Calculated properties

We ran r2SCAN+SOC on Ca2Ag8BiSb (P-4m2, no. 115) (remark: doubtful: it includes the strain energy of another functional's geometry) and found that its enthalpy of mixing ΔH_mix from the F-43m end members CaAg4Bi and CaAg4Sb is -1.666 meV per atom.